Within PBE+D3, In₅P₄As (No. 82) (at 4 gigapascals) is found to have a volume per atom of 25.3 Å³/atom.

Within PBEsol, CuGe₃SSe₃ (No. 160) (remark: doubtful: it includes the strain energy of another functional's geometry) is found to have an E_f of -0.22 eV atom⁻¹.